Simulation summary

RPBE-D3//r2SCAN+rVV10 gives Co(MeCp)2 adsorbed on hydroxylated α-Al2O3(0001), with 15.3 bridging OH per nm² (coverage 0.73 per nm², intact) (remark: not checked against measurements) an adsorption energy (negative if bound) of -0.85 eV.
rev-vdW-DF2//r2SCAN+rVV10 gives SO2 adsorbed on clean Si(100)-(2×2), primitive cell, buckled dimers (coverage 0.85 per nm², intact) (remark: the same calculation in r2SCAN+rVV10 missed its lab check) an adsorption energy (negative if bound) of -2.60 eV.
RPBE-D3//r2SCAN+rVV10 gives 1,2,4-triazole adsorbed on amorphous SiO2 with 4.1 OH per nm² (coverage 0.69 per nm², intact) (remark: the same calculation in r2SCAN+rVV10 missed its lab check; distant slab atoms move, so it may depend on the cell's size; one small patch, and a learned potential made the glass; the surface is metastable, as it has a lower form) an adsorption energy (negative if bound) of -1.10 eV.
HSE06-D3//r2SCAN+rVV10 gives SOCl2 on fluorinated monoclinic HfO2(-111) with 18.3 F/nm² (coverage 0.76 per nm², intact) (remark: not checked against measurements; the surface is metastable, as it has a lower form; a bond of the surface opens) an adsorption energy (negative if bound) of -0.89 eV.
RPA+rSE@PBEsol//r2SCAN+rVV10 predicts that CH4 adsorbed on bare monoclinic ZrO2(-111) (coverage 0.75 per nm², intact) (remark: not checked against measurements) has an adsorption energy (negative if bound) of -0.28 eV.
vdW-DF2 predicts that SiMe3(NHSiMe3) adsorbed on Mo(110), with half a layer of O in threefold hollows (2×1) (coverage 0.89 per nm², intact) (remark: not checked against measurements) has an adsorption energy (negative if bound) of -0.73 eV.
RPA+rSE@PBEsol//r2SCAN+rVV10 predicts that ZnEt2 adsorbed on β-Si3N4(0001) with 6.0 NH2 and 6.0 NH per nm² (coverage 0.67 per nm², intact) (remark: not checked against measurements) has an adsorption energy (negative if bound) of -0.71 eV.
rev-vdW-DF2 predicts that O2 on EtCp-precovered Ru(0001) (1.3 EtCp/nm²) (1.59 nm² cell) (remark: this method missed its lab check on clean surfaces; an adsorbed state may be short-lived; only a state on top of the layer, and a chemisorbed one may have been missed) has an adsorption energy (negative if bound) of -0.18 eV.